When Sn4Ge7Si (space group P3m1) (ε_biax = -2% in the (0001) plane) is calculated with HSE06 (remark: doubtful), the energy relative to the unstrained structure is 9.101 meV/atom.
We ran r²SCAN+D3(BJ) on HfTi2Te6 (space group P-31m) (ε_biax = -3% in the (0001) plane) (remark: doubtful) and found that its energy relative to the unstrained structure is 15.51 meV/atom.
When Bi2OS2 (space group P4/nmm) (ε_biax = -3% in the (110) plane) is calculated with MACE-MPA-0+D3(BJ) (machine-learned potential), the energy relative to the unstrained structure is 21.43 meV/atom and the average in-plane stress (tensile positive) is -5.660 GPa.
When zinc-blende aluminum nitride (under uniaxial strain of -1.5% in the [111] direction) is calculated with SOGGA, the energy relative to the unstrained structure is 3.115 meV/atom and the applied uniaxial stress (σ > 0 for tension) is -6.229 GPa.
We ran PET-MAD-S 1.6 (machine-learned potential) on InAlN2 (space group P3m1) (+1.5% uniaxial strain along [0001], other dimensions held) and found that its energy relative to the unstrained structure is 3.228 meV/atom and its applied uniaxial stress (σ > 0 for tension) is 5.245 GPa.
We ran r2SCAN on Ga2AlP2As (space group I-4m2) (ε_biax = -0.75% in the (001) plane) and found that its energy relative to the unstrained structure is 1.155 meV/atom and its average in-plane stress (tensile positive) is -1.090 GPa.
We ran rigid-ion Morse (force field) on pyrite-type tin dioxide (under uniaxial strain of +0.5% in the [111] direction) and found that its energy relative to the unstrained structure is 0.264 meV/atom and its applied uniaxial stress (σ > 0 for tension) is 1.531 GPa.
When ZnAlPS (space group R3m) (-1% biaxial strain in the (10-10) plane) is calculated with r2SCAN, the energy relative to the unstrained structure is 2.113 meV/atom and the average in-plane stress (tensile positive) is -1.661 GPa.
We ran PBEsol on GeSi2 (space group I-4m2) (-3% biaxial (001) strain at constant perpendicular cell length) and found that its energy relative to the unstrained structure is 25.50 meV/atom and its average in-plane stress (tensile positive) is -6.888 GPa.
When S (space group C2221) (+1.5% biaxial strain in the (001) plane) is calculated with rev-vdW-DF2, the energy relative to the unstrained structure is 0.265 meV/atom and the average in-plane stress (tensile positive) is 0.357 GPa.
We ran r2SCAN on β-cristobalite-type GeO2 (space group I-42d) (+2% biaxial strain in the (001) plane) and found that its energy relative to the unstrained structure is 0.873 meV/atom and its average in-plane stress (tensile positive) is 0.703 GPa.
We ran GFN1-xTB (tight binding) on ordered In0.75Ga0.25N (space group I-42m) (ε_biax = +3% in the (001) plane) and found that its energy relative to the unstrained structure is 9.538 meV/atom and its average in-plane stress (tensile positive) is 3.141 GPa.
When ordered AlAs0.5Sb0.5 (space group R3m) (under uniaxial strain of +1% in the [0001] direction) is calculated with r2SCAN, the energy relative to the unstrained structure is 0.957 meV/atom and the applied uniaxial stress (σ > 0 for tension) is 1.171 GPa.
When L12 ZrPt3 (ε_biax = -0.75% in the (001) plane) is calculated with MACE-MPA-0 (machine-learned potential), the energy relative to the unstrained structure is 2.006 meV/atom and the average in-plane stress (tensile positive) is -2.623 GPa.
We ran r2SCAN on ordered Si0.25Ge0.75O2 (space group P-4) (ε_biax = +1.2% in the (001) plane) and found that its energy relative to the unstrained structure is 0.529 meV/atom and its average in-plane stress (tensile positive) is 0.453 GPa.
When MgCdSTe (space group Pmm2) (-4.5% biaxial strain in the (001) plane, other dimensions held) is calculated with PET-MAD-S 1.6+D3(BJ) (machine-learned potential), the energy relative to the unstrained structure is 40.50 meV/atom and the average in-plane stress (tensile positive) is -5.620 GPa.
We ran PBEsol on ScCa2BiO6 (space group R3) (under +3.38% shear between [0001] and [11-20]) and found that its energy relative to the unstrained structure is 3.251 meV/atom and its shear stress τ is 2.340 GPa.
When ordered Sn0.125Si0.875 (space group R3) (ε_biax = +4.5% in the (0001) plane) is calculated with SCAN0, the energy relative to the unstrained structure is 40.03 meV/atom and the average in-plane stress (tensile positive) is 7.170 GPa.
We ran r2SCAN on CsMgAgS2 (space group Cmme) (+3% biaxial (010) strain at constant perpendicular cell length) and found that its energy relative to the unstrained structure is 8.448 meV/atom and its average in-plane stress (tensile positive) is 1.518 GPa.
When anti-CdI2-type dititanium oxide (space group P-3m1) (under +3% shear between [11-20] and [1-100]) is calculated with PET-OMat-S (machine-learned potential), the energy relative to the unstrained structure is 3.544 meV/atom and the shear stress τ is 3.238 GPa.
When KLa2NbO6 (space group C2/m) (+3% biaxial (010) strain at constant perpendicular cell length) is calculated with r²SCAN+D3(BJ), the energy relative to the unstrained structure is 18.99 meV/atom and the average in-plane stress (tensile positive) is 5.862 GPa.
When RbPtO6Cl (space group P312) (under uniaxial strain of +0.5% in the [0001] direction) is calculated with SevenNet-0 (machine-learned potential), the energy relative to the unstrained structure is 0.069 meV/atom and the applied uniaxial stress (σ > 0 for tension) is 0.292 GPa.
We ran PET-OMat-S (machine-learned potential) on full-Heusler MnFe2Si (ε_biax = +1.6% in the (110) plane) and found that its energy relative to the unstrained structure is 8.187 meV/atom and its average in-plane stress (tensile positive) is 7.321 GPa.
When ScZnAlO4 (space group R3m) (under uniaxial strain of -3.6% in the [0001] direction) is calculated with rigid-ion Morse (force field), the energy relative to the unstrained structure is 8.495 meV/atom and the applied uniaxial stress (σ > 0 for tension) is -6.953 GPa.